Computed values

When the (112̄0) face of CaTiO₂Te (space group P3m1, no. 156) (t_film = 5.5 Å) is calculated with MACE-MPA-0 (machine-learned potential), the surface energy per unit area is 0.3 J/m2.
When the (110) face of rock-salt TiC (t_film = 12.3 Å) is calculated with vdW-DF2 (remark: doubtful: it includes the strain energy of another functional's geometry), the surface energy per unit area is 3.3 J/m2. Experiment gives TiC (Fm-3m) a mean surface energy of 1.19 J/m² (polycrystal).
When the (110) surface of MgMnN2 (space group I-42d) (8.0 Å film) is calculated with RPBE (remark: doubtful: it includes the strain energy of another functional's geometry), the surface energy per unit area is 1.2 J/m2.
When the (100) face of MnP-type ZrTe (t_film = 3.7 Å) is calculated with PET-MAD-S 1.6 (machine-learned potential), the surface energy per unit area is 1.3 J/m2.
We ran DFT-PBEsol on the (110) surface of zinc-blende CdS (space group F-43m) (4.2 Å film) (remark: doubtful: it includes the strain energy of another functional's geometry) and found that its surface energy per unit area is 0.4 J/m2.
When the (110) face of MgAgAs-type YAuPb (t_film = 7.1 Å) is calculated with DFT-PBEsol, the surface energy per unit area is 1.2 J/m2.
When the (001) face of B1 PbSe (t_film = 15.4 Å) is calculated with DFT-PBE (remark: doubtful: it includes the strain energy of another functional's geometry), the surface energy per unit area is 0.2 J/m2.
When the (100) surface of HfZrO4 (space group Pmmn) (3.5 Å film) is calculated with BLYP (remark: doubtful: it includes the strain energy of another functional's geometry), the surface energy per unit area is 0.7 J/m2.
We ran PBEsol+D3 on the (110) face of chalcopyrite AgGaSe₂ (space group I4̄2d, no. 122) (t_film = 6.3 Å) (remark: doubtful: it includes the strain energy of another functional's geometry) and found that its surface energy per unit area is 0.5 J/m2.
When the (100) surface of TaW2Si6 (space group C2/m) (15.8 Å film) is calculated with DFT (r2SCAN), the surface energy per unit area is 2.4 J/m2.
We ran DFT-PBE on the (101) face of Zr₂Si (space group I4/mcm, no. 140) (t_film = 6.2 Å) (remark: doubtful: it includes the strain energy of another functional's geometry) and found that its surface energy per unit area is 2.1 J/m2.
When the (001) surface of MnP-type NiSi (space group Pnma) (14.0 Å film) is calculated with DFT-PBEsol (remark: doubtful: it includes the strain energy of another functional's geometry), the surface energy per unit area is 2.2 J/m2.